Calculated properties

Compound  System  Theory  Remark  Adsorption energy before reaction (negative if bound) [eV]
α-cristobalite SiO2(101) with 4.9 single silanols per nm²  reaction O-Zr(NEtMe)3* + NH2 → O-Zr(NEtMe)2(NMeCHMe)* + NH3 (hydrogen abstraction by a radical; following O-H* + Zr(NEtMe)4 → O-Zr(NEtMe)3* + HNEtMe; the grafted Zr is bonded to one O and one OH of the surface), 1.63 nm² cell  HSE06-D3(BJ)//r2SCAN+rVV10  not checked against measurements; no other adsorption site was searched  -0.10